crystal & space group & theory & mean distance from the Sc site to its first shell of neighbours [Å] \\
\hline
Sc4Se3Te3 & Pm & PBE+D3(BJ) & 2.845 \\